Computed values

Calculations on tetragonal BTO (+1% [100] uniaxial strain, lateral dimensions fixed) with r2SCAN meta-GGA yield an average electron effective mass of 0.68 mₑ. When BaTiO3 (P4mm) is measured, the electron mass is 6.5 m_e (n-type).

With r2SCAN meta-GGA, we obtain for Ge2O6Sn (C222) an average electron effective mass of 0.40 mₑ.

Calculations on LiBO2 (P21/c) (at 2 GPa) with PW91 yield an average electron effective mass of 0.63 mₑ.

With DFT-LDA, we obtain for ordered SrZr0.5Ti0.5O3 (Amm2) (remark: doubtful) an average electron effective mass of 2.19 mₑ.

With GGA-PBEsol, we obtain for Al2GaN3 (P3m1) ([11-20], [1-100] shear strain component = +1.5%) (remark: doubtful) an average electron effective mass of 0.25 mₑ.

Calculations on ordered Ba0.5Sr0.5TiO3 (P4/mmm) (6 GPa) with GGA-PBE yield an average electron effective mass of 0.57 mₑ.

With r²SCAN+SOC, we obtain for BiSbO4 (Cmmm) (-0.8% biaxial strain in the (001) plane) an average electron effective mass of 0.37 mₑ.

With GGA-PBEsol, we obtain for ordered MgGe0.5Si0.5O3 (R3) (under biaxial strain of -3.6% in the (0001) plane, other dimensions fixed) an average electron effective mass of 0.44 mₑ.